[LAK on r2SCAN geometries] amorphous InGaO_x (In/Ga = 2/1), O atom (bonded to 2 In and 2 Ga; to 1 In and 2 Ga without the defect; 2.56 Å from the defect) at an O vacancy holding one H (charge +1; as H on metal; the missing O was bonded to 2 In and 1 Ga; nearest metals In at 2.0 Å, In at 2.1 Å, Ga at 2.8 Å, In at 3.1 Å and Ga at 3.2 Å) (remark: such values missed their lab check; a learned potential made the glass; includes a lasting rearrangement of the glass): quadrupole coupling C_Q of ¹⁷O = 4.42 MHz
[r2SCAN+rVV10] α-cristobalite SiO₂(101) bearing 4.9 single silanols per nm², after substitution of 4.9 OH per nm² by F, A = 1.63 nm² per surface cell: mean Bader charge (added F bonded to 1 Si) = -0.86 e, mean F-Si bond length (added F bonded to 1 Si) = 1.569 Å
[harmonic transition-state theory on r2SCAN+rVV10//rev-vdW-DF2] surface reaction CH₃C(C)C(CH₂)(CH₃)O(ads) + O(ads) → CH₃C(C)C(CH)(CH₃)O(ads) + OH(ads) on Ru(0001) (remark: the same calculation in rev-vdW-DF2 missed its lab check on barriers): log10 of the forward rate constant in s⁻¹ (200 °C, per site at unit coverages) = -4.2, log10 of the forward rate constant in s⁻¹ (300 °C, per site at unit coverages) = -1.2, log10 of the forward rate constant in s⁻¹ (400 °C, per site at unit coverages) = 1.0, log10 of the backward rate constant in s⁻¹ (300 °C, per site at unit coverages) = 4.2
[r2SCAN-D4//ωB97X-D3(BJ)] gas-phase ion-pair formation e⁻ + CH3CHFCH3 → iPr⁺ + F⁻ + e⁻, parent molecule: 2-fluoropropane (remark: not checked against measurements): thermochemical threshold energy at 0 K = 8.84 eV